{"compound": "(0001)-oriented rhombohedral InCu3O2 surface", "space_group": "No. 166", "system": "slab thickness = 13.0 Å", "method": "PBE+D3", "electron affinity (EA) [eV]": 4.07}